Calculated properties

* NbSi2 [P6222], interstitial O, under 1 bar of O2, if no compound forms: r2SCAN (remark: not checked against measurements; beyond the dilute limit, so only a formal value) log₁₀ solubility of O (O/host atomic ratio) at 100 °C 0.3
* ZrSi2 [Cmcm], interstitial O, under 1 bar of O2, if no compound forms: PBEsol on rescaled r2SCAN geometries (remark: not checked against measurements; beyond the dilute limit, so only a formal value) log₁₀ solubility of O (O/host atomic ratio) at 100 °C 10.3, log₁₀ solubility of O (O/host atomic ratio) at 400 °C 3.6, log₁₀ solubility of O (O/host atomic ratio) at 800 °C 0.5
* hexagonal N6Ta5 [#193], O in an interstitial position, at 1 bar O2, assuming no compound formation: PBEsol on rescaled r2SCAN geometries (remark: not checked against measurements; the real crystal is probably full of vacancies, unlike this ideal one) log₁₀ solubility of O (O/host atomic ratio) at 100 °C -17.9, log₁₀ solubility of O (O/host atomic ratio) at 400 °C -12.2, log₁₀ solubility of O (O/host atomic ratio) at 800 °C -9.6
* hexagonal NbN (niobium nitride) [#187], O in an interstitial position, p(H2O) = p(H2) = 1 bar, assuming no compound formation: r2SCAN+rVV10 on rescaled r2SCAN geometries (remark: not checked against measurements) log₁₀ solubility of O (O/host atomic ratio) at 100 °C -35.3, log₁₀ solubility of O (O/host atomic ratio) at 400 °C -20.8, log₁₀ solubility of O (O/host atomic ratio) at 800 °C -13.9